First-principles data

Within r2SCAN, 211 MAX phase AlHf2C is found to have a room-temperature resistivity of 15.7 μΩ cm.

Within PBEsol, NaCu2P2 in I4/mmm is found to have a room-temperature resistivity of 10.2 μΩ cm.

Within r2SCAN, Al3Ga2IrTh3 in P-62m, No. 189 is found to have a room-temperature resistivity of 46.0 μΩ cm.

Within PBEsol, GaSrN in P4/nmm, No. 129 is found to have a room-temperature resistivity of 28.9 μΩ cm.

Within r2SCAN, Sc3CBi in Pm-3m, No. 221 is found to have a room-temperature resistivity of 34.8 μΩ cm.

Within PBEsol, CuS in Amm2, No. 38 is found to have a room-temperature resistivity of 25.1 μΩ cm.

ScHoB4 in Pbam, No. 55 was studied in r2SCAN, where its room-temperature resistivity equals 56.3 μΩ cm.

Cu2LuSi2 in I4/mmm, No. 139 was studied in PBEsol, where its room-temperature resistivity equals 9.5 μΩ cm.

Within r2SCAN, Al2Ga2Li in I4/mmm, No. 139 is found to have a room-temperature resistivity of 11.2 μΩ cm.

Within PBEsol, TlCa2N in Cmcm, No. 63 is found to have a room-temperature resistivity of 84.2 μΩ cm.

Within r2SCAN, MgBeSi in P4/nmm is found to have a room-temperature resistivity of 37.1 μΩ cm.

Within r2SCAN, alpha-Rh2As is found to have a room-temperature resistivity of 4.5 μΩ cm.

Within r2SCAN, Pb3AuBa in I4mm, No. 107 is found to have a room-temperature resistivity of 30.0 μΩ cm.

Within PBEsol, MgAl2Si2 in P-3m1 is found to have a room-temperature resistivity of 46.1 μΩ cm.

BiIn in P4/nmm, No. 129 was studied in r2SCAN, where its room-temperature resistivity equals 48.0 μΩ cm. In experiments on BiIn (P4/nmm), the resistivity is 100 μΩ cm.

Ti2Th3N6 in I4/mmm, No. 139 was studied in r2SCAN, where its room-temperature resistivity equals 116.8 μΩ cm.

Within PBEsol, CdHf3C in Pm-3m, No. 221 is found to have a room-temperature resistivity of 27.3 μΩ cm.

Within r2SCAN, CuCa in Cmcm, No. 63 is found to have a room-temperature resistivity of 9.4 μΩ cm.

Within PBEsol, Sn3AgBa in I4mm, No. 107 is found to have a room-temperature resistivity of 19.3 μΩ cm.

Within PBEsol, Sc2PI2 in P-3m1 is found to have a room-temperature resistivity of 27.1 μΩ cm.

Ga3PtSr in Cmcm, No. 63 was studied in r2SCAN, where its room-temperature resistivity equals 23.7 μΩ cm.

Within r2SCAN, AlPt7Ca2P3 in I-4m2, No. 119 is found to have a room-temperature resistivity of 86.7 μΩ cm.

TcOsAl2 in P4/mmm was studied in r2SCAN, where its room-temperature resistivity equals 22.9 μΩ cm.

Zn3Ni2Ca in P6/mmm, No. 191 was studied in PBEsol, where its room-temperature resistivity equals 10.8 μΩ cm.